crystal, case, method, IAO atomic charge at the Si centre [e], IAO partial charge of the leaving silicon atom [e], Wiberg bond index of the newly formed Si–F bond
the second intermediate in the aqueous cleavage of the Si-Si bond of Si(OH)3-Si(SiH3)3 (a cluster model of silicon) by F⁻, "3 further explicit waters, etchant at 1 mol/L, associative path; at this point: with the bond broken and a new group on the center", ωB97M-V/SMD//B3LYP-D4, 1.98, -0.51, 0.62